[r²SCAN ΔSCF on r²SCAN+rVV10 geometries] clean (110) surface of RuAl, surface Ru atom (bonded to 6 Al and 4 Ru, and to 2 Cl of the adsorbate; 0.2 Å above the adsorbate-free surface's top heavy atom) beside reacted SiCl4 (split into Cl2Si (on Ru) and 2 × Cl (on Al and Ru)), adsorption density 1.00 nm⁻² (remark: its lab check passed, but had no case like this; other products may be lower): core-level Ru 3d5/2 binding-energy shift (relative to the substrate's own line) = 0.20 eV, initial-state part of the Ru 3d5/2 shift (relative to the substrate's own line) = 0.39 eV, final-state (screening) part of the Ru 3d5/2 shift (relative to the substrate's own line) = -0.19 eV